Crystal	Symmetry	System	experiment	Functional	Remark	Result
Sn₂Zn₂As₃Sb	C2	-2.4% biaxial (001) strain at constant perpendicular cell length	-	r²SCAN	-	lowest zone-center optical phonon frequency (negative if imaginary) 54.68 1/cm
Cu₆AgIr	P4/mmm	-	-	PET-MAD-S 1.6 (machine-learned potential)	-	lowest zone-center optical phonon frequency (negative if imaginary) 96.60 1/cm
Ruddlesden-Popper ZrBa₂O₄	I4/mmm	at 12 gigapascals	-	GGA-PBEsol	-	lowest zone-center optical phonon frequency (negative if imaginary) 101.9 1/cm; mean electronic dielectric constant ε_∞ 4.652; static refractive index n(0) averaged over directions 2.157; refractive index difference n_e − n_o 0.052
SnCuPdPt	I4̄m2	-	-	MACE-MPA-0 (machine-learned potential)	-	lowest zone-center optical phonon frequency (negative if imaginary) 75.35 1/cm
ordered PbS₀.₈Se₀.₂	I4/mmm	-	-	PET-OMAD-S (machine-learned potential)	-	lowest zone-center optical phonon frequency (negative if imaginary) 22.20 1/cm
InCuZr	P6₃mc	-	-	SevenNet-l3i5 (machine-learned potential)	doubtful: it relaxed to a cell whose proportions differ from the given one's by over 8%	lowest zone-center optical phonon frequency (negative if imaginary) 77.00 1/cm
ordered SnS₀.₄Te₀.₆	C2/m	fixed Ge₅S₂Te₃ cell	-	PET-OMat-S (machine-learned potential)	-	lowest zone-center optical phonon frequency (negative if imaginary) 45.54 1/cm
Mo₄TiNb	Cmmm	-	-	GGA-PBEsol	-	lowest zone-center optical phonon frequency (negative if imaginary) 191.5 1/cm
Zn₂BeMgSe₄	P3m1	-	-	r²SCAN	-	lowest zone-center optical phonon frequency (negative if imaginary) 43.71 1/cm; mean electronic dielectric constant ε_∞ 5.554; static refractive index n(0) averaged over directions 2.357; refractive index difference n_e − n_o 0.008
CsRbK2I4	P2/m	at 2 GPa	-	r²SCAN	-	lowest zone-center optical phonon frequency (negative if imaginary) 19.02 1/cm; mean electronic dielectric constant ε_∞ 2.896; static refractive index n(0) averaged over directions 1.702
Ba4CaTe5	I4/mmm	-	-	HSE06	-	lowest zone-center optical phonon frequency (negative if imaginary) 26.74 1/cm
SnBe₂GeP₂As₂	C2	-	-	GGA-PBEsol	-	lowest zone-center optical phonon frequency (negative if imaginary) 94.96 1/cm
GaCd₂LiTe₄	I4̄2m	at 1.5 gigapascals	-	r²SCAN	-	lowest zone-center optical phonon frequency (negative if imaginary) 39.97 1/cm; mean electronic dielectric constant ε_∞ 7.020; static refractive index n(0) averaged over directions 2.650
ZnBiI	Cmcm	-	-	r2SCAN+D3(BJ)	-	lowest zone-center optical phonon frequency (negative if imaginary) 12.44 1/cm
AuLaSrSTe₂	Cmcm	+1.6% biaxial (001) strain at constant perpendicular cell length	-	GGA-PBEsol	-	lowest zone-center optical phonon frequency (negative if imaginary) 17.81 1/cm
HgTe (mercuric telluride)	F4̄3m	+2% [111] uniaxial strain	-	r²SCAN	-	lowest zone-center optical phonon frequency (negative if imaginary) 96.71 1/cm
MgPb₂BaO	P4/mmm	-	-	r²SCAN	-	lowest zone-center optical phonon frequency (negative if imaginary) -153.3 1/cm
Cs4AuCuAs2	C2/m	at 2 GPa	-	r²SCAN	-	lowest zone-center optical phonon frequency (negative if imaginary) 42.05 1/cm
Nb₂C (niobium subcarbide)	P3̄m1	+2.4% biaxial (101̄0) strain at constant perpendicular cell length	-	SevenNet-0 (machine-learned potential)	-	lowest zone-center optical phonon frequency (negative if imaginary) 163.4 1/cm
Pt₂IrNb₃	P4/mmm	-	-	r²SCAN	-	lowest zone-center optical phonon frequency (negative if imaginary) 72.43 1/cm
SnW₂S₃Se₃	Cm	+1.6% biaxial (001) strain at constant perpendicular cell length	-	rVV10	-	lowest zone-center optical phonon frequency (negative if imaginary) 34.42 1/cm
SiO2	Ibam	-	SiO2 (amorphous): electronic permittivity = 2.25; SiO2 (quartz, P3121): refractive index = 1.552 (single crystal, at 515 nm)	r²SCAN	-	lowest zone-center optical phonon frequency (negative if imaginary) -45.40 1/cm; mean electronic dielectric constant ε_∞ 2.343; static refractive index n(0) averaged over directions 1.531
IrSr₂H₅	I4mm	+2.4% [001] uniaxial strain	-	GGA-PBEsol	-	lowest zone-center optical phonon frequency (negative if imaginary) 111.1 1/cm
Cu₃Ti₂	C2/m	-	-	GGA-PBEsol	-	lowest zone-center optical phonon frequency (negative if imaginary) 132.7 1/cm